First-principles data

We ran HISS on a vacancy of Ga next to interstitial H in beta-Ga2O3 [C2/m] (on the Ga site with 4 O neighbours at a mean 1.84 Å, net spin 2 μB at charge +2 and 1 μB at charge +1) (remark: the same atoms are lower as another defect) and found that its mass-weighted displacement ΔQ between the charge states (+2/+1) is 6.97 amu^½ Å and its largest displacement of an atom between the charge states (+2/+1) is 0.68 Å.
We ran r2SCAN+rVV10 on the band of the rock of NH2 bonded to Hf (one mode per cell) at the reacting site before the step N-H* + N-Hf(NH2)3* → (N)2Hf(NH2)2* + NH3 (earlier: HfCl4 binds at N-H and loses Cl as HCl, then NH3 replaces the grafted group's Cl with NH2, releasing HCl (three times)) on β-Si3N4(0001) covered with NH2 (6.0 nm⁻²) and NH (6.0 nm⁻²) (lateral cell size 1.5 nm²) (remark: such values missed their lab check in r2SCAN+rVV10; less sure, as it couples to atoms that were held) and found that its harmonic wavenumber is 630 cm-1.
When the gas-phase reaction Si(OCH3)(OH)3 + H2O → Si(OH)4 + CH3OH is calculated with ωB97M-V//ωB97X-D3(BJ) (remark: this method missed its lab check on activation energies), the activation enthalpy at 298 K (from separated reactants, singlet path) is 72.1 kJ/mol.
When an ordered monolayer of the phosphonic acid C6H6F9O3P (R-PO(OH)2 → RPO3H* + ½ H2, R = 1H,1H,2H,2H-perfluorohexyl) on bare Cu(100) (2.63 molecules per nm², 1 per cell) is calculated with r2SCAN+rVV10 on rev-vdW-DF2 geometries (remark: this kind of calculation missed its lab check; such changes were mostly too negative), the change in work function on coating is -0.71 eV.
When a vacancy–Fe defect pair (V_{Ga}–Fe_{Ga}) in wurtzite GaN [P63mc] (total magnetic moment 5 μB for q = -1 and 6 μB for q = -2) is calculated with HISS (remark: may be a broken-symmetry spin state; the spin is unsure; such barriers missed their lab check, and real ones can be far lower), the Marcus capture barrier (hole capture at charge -2) is 1.13 eV.
We ran r2SCAN+rVV10//rev-vdW-DF2 on decomposition of adsorbed CH2NN to adsorbed CH2 and adsorbed N2 on the Pt(111) surface (remark: not checked against measurements) and found that its reaction energy (each species adsorbed separately) is -1.00 eV.
When the wet-etch reaction in which aqueous H3PO4 cleaves the Si-O bond of Si(OH)3-OPO(OH)2 (a molecular model of phosphosilicate glass) (associative attack at 1 molar etchant, with 3 more water molecules included explicitly) is calculated with r2SCAN-D4/SMD//B3LYP-D4 (remark: this method missed its lab check), the Gibbs energy of the product complex relative to the separated reactants (25 °C) is -27.0 kJ/mol.
We ran RPBE//rev-vdW-DF2 on the reaction SiH3Cl* → SiH3* + Cl* on Ni/Si-terminated NiSi(111) precovered with 6.9 Cl per nm² (simulation cell of 1.16 nm² in the surface plane) (remark: the surface itself rearranges; the layer rearranges into a higher form than its reference, and a lower one may exist; DFT didn't follow the whole path) and found that its energy of the transition state relative to the gas-phase reactant is 2.46 eV.
We ran ωB97X-D3(BJ) on the vapor-phase conversion of MoO2F2 and TiCl4 into MoO2ClF and TiCl3F by exchange of ligands and found that its Mo-Cl distance (new bond in the first product) is 2.24 Å, its Mo-Cl Mayer bond order (new bond in the first product) is 0.99, its Hirshfeld charge on the Mo in the first product is 0.99 e, its Ti-F distance (new bond in the second product) is 1.73 Å, its Ti-F Mayer bond order (new bond in the second product) is 1.03 and its Hirshfeld charge on the Ti in the second product is 0.52 e.
When an O vacancy holding one H (charge 0; as H on metal; the missing O was bonded to 2 Ga and 1 Zn; nearest metals Ga at 2.0 Å, Zn at 2.0 Å, Ga at 2.1 Å, Ga at 3.4 Å and Zn at 3.9 Å) in amorphous multicomponent oxide with In, Ga and Zn cations in a mole ratio of 1:3:2 is calculated with LAK on r2SCAN geometries (remark: not checked against measurements; a learned potential made the glass; this form is never the stable one in HSE06), the standard deviation of the whole ESR pattern from In, Ga and H hyperfine splittings is 163.3 mT, the standard deviation of the whole ESR pattern from In, Ga and H hyperfine splittings (without the nucleus that adds most) is 18.4 mT and the participation ratio of the spin (as a share of a cell of about 170 atoms) is 0.019.
We ran HSE06 on r2SCAN geometries on the recoil ejection of SiF3 from the surface of Si0.5Ge0.5(100)-(2×1), with one H on each dimer atom, then modified (added HF: 4.9 per nm²) (kick along the outward normal to the group SiF3 as a whole, which has 1 Si-Ge bond to the surface and whose Si lies 1.44 Å below the highest atom, 1.22 nm² cell at 0 K) (remark: not checked against measurements) and found that its frozen-atom removal energy (to take neutral SiF3 far away with every atom frozen) is 3.19 eV.
We ran TASK on r2SCAN geometries on α-Ga2O3:Ta (R-3c) with 1.56% of Ga replaced by Ta (6.5 × 10^20 cm^-3) (periodic array of neutral dopants, undoped r2SCAN lattice, site symmetry 1, no SOC) (remark: not checked against measurements; another form is close in energy, and other methods may prefer it; dopant states pin the Fermi level, so the carrier count is an estimate) and found that its mean energy of the second-lowest minority-spin Ta d level in the conduction band (above the valence band edge) is 6.76 eV, its bottom of the second-lowest minority-spin Ta d level in the conduction band (above the valence band edge) is 6.70 eV, its top of the second-lowest minority-spin Ta d level in the conduction band (above the valence band edge) is 6.86 eV, its filling of the second-lowest minority-spin Ta d level in the conduction band is 0.0 % and its share on Ta of the second-lowest minority-spin Ta d level in the conduction band is 50 %.